Simulation summary

methylated amorphous SiO2 (a model of SiOCH), with 2.8 Si-CH3 and 1.4 OH per nm², carrying the product of O-H* + Mo(PhEt)2 → O-Mo(PhEt)(PhEt·H)*, H2 adsorbed, 1.45 nm² of surface per supercell by transition-state theory on r2SCAN+rVV10 (remark: not checked against measurements; one patch of a glass that a learned potential made; the precursor's own reaction is doubtful; the slab may have a lower form) → log10 of the rate constant of molecular desorption in s⁻¹ (350 °C) 13.0, log10 of the rate constant of molecular desorption in s⁻¹ (450 °C) 13.0
bare TiN(100) surface, tricarbonyl(trimethylenemethane)ruthenium adsorbed on a full inhibitor layer of butanoic acid (bound by nPrCOOH → C4H7O2* + ½ H2; 5.6 per nm²), less one molecule per cell,, 1.78 nm² of surface per supercell by transition-state theory on optB88-vdW//r2SCAN+rVV10 (remark: not checked against measurements; its electronic state is in doubt; with estimated vibrations) → log10 of the rate constant of molecular desorption in s⁻¹ (150 °C) 12.4